## the gas-phase reaction Ge(OtBu)4 + NH3 → Ge(NH2)(OtBu)3 + tBuOH
r²SCAN-D4//PBE0-D3(BJ) results
remark: not checked against measurements; the barrier from the reactants' complex may be much higher
activation enthalpy at 298 K (one step, from separated reactants): 97.8 kJ/mol

## gas-phase proton-transfer reaction MoO2Cl2 + N2H4 → MoO2(NH2NH)Cl + HCl
ωB97M-V//ωB97X-D3(BJ) results
remark: this method missed its lab check on activation energies
activation enthalpy at 298 K (from separated reactants, singlet path): 14.9 kJ/mol

## gas-phase reaction WCp2H2 + H2O → WCp2H(OH) + H2
PBE0-D3(BJ) results
remark: not checked against measurements; the barrier from the reactants' complex may be much higher
activation enthalpy at 298 K (one step, from separated reactants): 202.3 kJ/mol
activation entropy at 298 K and 1 bar (one step, from separated reactants): -146 J/(mol K)

## gas-phase reaction Mg(dmap)2 + H2O → Mg(OH)(dmap) + Hdmap, dmap: 1-dimethylamino-2-propoxo
ωB97M-V//PBE0-D3(BJ) results
remark: not checked against measurements; the saddle lies below the separated products; the reactants first form a complex; the barrier from the reactants' complex may be much higher
activation enthalpy at 298 K (one step, from separated reactants): -72.3 kJ/mol
Gibbs energy of activation at 298 K and 1 bar (one step, from separated reactants): -25 kJ/mol
Gibbs energy of activation at 500 K and 1 bar (one step, from separated reactants): 7 kJ/mol
Gibbs energy of activation at 700 K and 1 bar (one step, from separated reactants): 38 kJ/mol

## gas-phase reaction MoOBr3 + H2 → Mo(O)HBr2 + HBr
r²SCAN-D4//PBE0-D3(BJ) results
remark: not checked against measurements
activation enthalpy at 298 K (one step, from separated reactants): 111.9 kJ/mol

## oxidative addition reaction RhCl(PF3)2 + HCl → RhHCl2(PF3)2 in the gas phase
PW6B95-D3(BJ)//ωB97X-D3(BJ) results
remark: the same calculation in ωB97M-V missed its lab check on activation energies
activation enthalpy at 298 K (from separated reactants, singlet path): -12.6 kJ/mol

## gas-phase reaction MoF4 + H2 → MoHF3 + HF
CCSD(T)//PBE0-D3(BJ) results
remark: not checked against measurements; oxidative addition wasn't searched
activation enthalpy at 298 K (one step, from separated reactants): 125.4 kJ/mol

## the gas-phase reaction SiMe(OMe)3 + HF → SiMeF(OMe)2 + MeOH
PBE0-D3(BJ) results
remark: not checked against measurements; the barrier from the reactants' complex may be much higher
activation enthalpy at 298 K (one step, from separated reactants): 49.6 kJ/mol
activation entropy at 298 K and 1 bar (one step, from separated reactants): -164 J/(mol K)

## gas-phase reaction WO2Cl2 + H2O → WO2Cl(OH) + HCl
r²SCAN-D4//PBE0-D3(BJ) results
remark: not checked against measurements; the barrier from the reactants' complex may be much higher
activation enthalpy at 298 K (one step, from separated reactants): 30.6 kJ/mol

## gas-phase reaction AlCl2(OEt) → AlHCl2 + MeCHO
PBE0-D3(BJ) results
remark: not checked against measurements; the saddle lies below the separated products
activation enthalpy at 298 K (one step): 138.2 kJ/mol
activation entropy at 298 K and 1 bar (one step): -11 J/(mol K)

## the gas-phase ligand exchange GeCl4 + Al(CH3)3 → GeCl3CH3 + Al(CH3)2Cl
PBE0-D3(BJ)//ωB97X-D3(BJ) results
remark: not checked against measurements
activation enthalpy at 298 K (from separated reactants, singlet path): 38.3 kJ/mol

## the gas-phase reaction Ru(chd)(CO)2 + B(OH)(OSiH3)2 → RuH(OB(OSiH3)2)(chd)(CO)2, second reactant: a molecular model of boron's hydroxyl; surface modeled: silica; chd: 1,3-cyclohexadiene
r²SCAN-D4//ωB97X-D3(BJ) results
remark: not checked against measurements
activation enthalpy at 298 K (from separated reactants, singlet path): 65.8 kJ/mol

## insertion channel of the gas-phase SiHCl + SiH(CH3)3 reaction leading to CH3Si(CH3)2SiH2Cl
CCSD(T)//ωB97X-D3(BJ) results
remark: the same calculation in ωB97M-V missed its lab check on activation energies
activation enthalpy at 298 K (from separated reactants, singlet path): -10.4 kJ/mol

## gas-phase reaction MoCl6 + NH3 → MoCl5(NH2) + HCl
r²SCAN-D4//PBE0-D3(BJ) results
remark: not checked against measurements; the barrier from the reactants' complex may be much higher
activation enthalpy at 298 K (one step, from separated reactants): 48.2 kJ/mol

## gas-phase reaction Sc(OiPr)3 + H2O → Sc(OH)(OiPr)2 + iPrOH
PBE0-D3(BJ) results
remark: not checked against measurements; the saddle lies below the separated products; the reactants first form a complex; the barrier from the reactants' complex may be much higher
activation enthalpy at 298 K (one step, from separated reactants): -78.4 kJ/mol
activation entropy at 298 K and 1 bar (one step, from separated reactants): -184 J/(mol K)

## gas-phase protolysis Ir(EtCp)(chd) + HCl → Ir(chd)Cl + EtCpH, EtCpH: 1-ethylcyclopentadiene, chd: 1,3-cyclohexadiene
r²SCAN-D4//ωB97X-D3(BJ) results
remark: the same calculation in ωB97M-V missed its lab check on activation energies
activation enthalpy at 298 K (from separated reactants, singlet path): 89.3 kJ/mol

## gas-phase reaction Si(nPr)Cl3 + NH3 → Si(nPr)Cl2(NH2) + HCl
PBE0-D3(BJ) results
remark: not checked against measurements; the barrier from the reactants' complex may be much higher
activation enthalpy at 298 K (one step, from separated reactants): 45.8 kJ/mol
activation entropy at 298 K and 1 bar (one step, from separated reactants): -157 J/(mol K)

## gas-phase reaction Si(CH3)3(NHSi(CH3)3) + Si(OH)2(OSiH3)2 → Si(CH3)3(OSi(OH)(OSiH3)2) + Si(CH3)3(NH2), second reactant: a molecular model of a geminal silanol; surface modeled: silica
ωB97M-V//ωB97X-D3(BJ) results
remark: not checked against measurements
activation enthalpy at 298 K (from separated reactants, singlet path): 51.8 kJ/mol

## the gas-phase reaction ZnH(vinyl) → Zn + C2H4
r²SCAN-D4//PBE0-D3(BJ) results
remark: not checked against measurements
activation enthalpy at 298 K (one step): 287.6 kJ/mol

## gas-phase reaction Ga(NMe2)3 + H2O → Ga(NMe2)2(OH) + HNMe2
PBE0-D3(BJ) results
remark: not checked against measurements; the saddle lies below the separated products; the reactants first form a complex; the barrier from the reactants' complex may be much higher
activation enthalpy at 298 K (one step, from separated reactants): -24.8 kJ/mol
activation entropy at 298 K and 1 bar (one step, from separated reactants): -147 J/(mol K)

## gas-phase reaction Al(iPr-amd)I2 → Al(CH3)I2 + CH3CH(CH3)NCNCH(CH3)CH3, iPr-amd: N,N'-diisopropylacetamidinate
RPBE//PBE0-D3(BJ) results
remark: the same calculation in ωB97M-V missed its lab check on main-group barriers; a bond opens before this saddle, over an unknown barrier
activation enthalpy at 298 K (one step): 213.5 kJ/mol

## the gas-phase abstraction GeCl2 + H → GeCl + HCl
ωB97M-V//ωB97X-D3(BJ) results
remark: this method missed its lab check on activation energies
activation enthalpy at 298 K (from separated reactants, doublet path): -9.3 kJ/mol

## gas-phase reaction HfCl4 + NH3 → HfCl3(NH2) + HCl
ωB97M-V//PBE0-D3(BJ) results
remark: not checked against measurements; the saddle lies below the separated products; the barrier from the reactants' complex may be much higher
activation enthalpy at 298 K (one step, from separated reactants): 69.9 kJ/mol
Gibbs energy of activation at 298 K and 1 bar (one step, from separated reactants): 109 kJ/mol
Gibbs energy of activation at 500 K and 1 bar (one step, from separated reactants): 136 kJ/mol
Gibbs energy of activation at 700 K and 1 bar (one step, from separated reactants): 163 kJ/mol

## the gas-phase oxidative addition Ir(acac)(CO)2 + CH3CH2I → Ir(C2H5)(acac)I(CO)2, acac: acetylacetonate
ωB97M-V//ωB97X-D3(BJ) results
remark: this method missed its lab check on activation energies; backside and radical paths weren't searched
activation enthalpy at 298 K (from separated reactants, singlet path): 172.7 kJ/mol